DFT results

Formula  Space group  Case  Theory  Remark  Result
m-HfO2  -  nitrogen–titanium defect pair (N_{i}–Ti_{Hf}), charge 0, spin 1/2, about C1 symmetry, nucleus: Ti with 7 O at 1.94 to 2.54 Å and 1 N at 2.04 Å, part of the defect, 2.04 Å from the atom with the most spin  DD-PBE0 on HSE06 geometries  this charge is never the stable one  net spin on the atom (in its Voronoi cell) -0.042 electrons
4H-SiC  -  substitutional rhenium impurity at the silicon site (ReSi), 4H polytype, charge +1, spin 1, on the quasi-cubic site of Si, about C3v symmetry, nucleus: Si with 4 C at 1.88 to 1.90 Å, 3.16 Å from the atom with the most spin, mean of 9 alike  PBEsol on HSE06 geometries  -  net spin on the atom (in its Voronoi cell) 0.026 electrons
HfZrO4  Pc  carbon–carbon defect pair (CO–CO), polar orthorhombic phase, Hf and Zr in alternate (001) planes, charge +1, spin 1/2, on the O site with 2 Hf and 2 Zr at a mean 2.19 Å and the O site with 2 Hf and 2 Zr at a mean 2.19 Å, about C1 symmetry, nucleus: Hf with 7 O at 2.05 to 2.26 Å, 4.72 Å from the atom with the most spin  hybrid DFT (HSE06)  this charge is never the stable one  net spin on the atom (in its Voronoi cell) 0.004 electrons; net d spin on the atom (in its PAW sphere) 0.004 electrons
c-Si  -  sulfur–gold defect pair (SSi–AuSi), charge 0, spin 1/2, about Cs symmetry, nucleus: Au with 3 Si at 2.35 to 2.38 Å and 1 S at 2.77 Å, part of the defect and with the most spin  DD-PBE0 on HSE06 geometries  -  net spin on the atom (in its Voronoi cell) 0.193 electrons